Formula  Case  Method  Remark  Quadrupole coupling C_Q of ¹¹⁵In [MHz]
low-density amorphous InGaZnO4 (4.75 g/cm³)  In atom (bonded to 5 O at 2.05 to 2.21 Å), pristine structure from quench run 1  HSE06 on r²SCAN geometries  such values missed their lab check, which had only other elements; a learned potential made the glass  323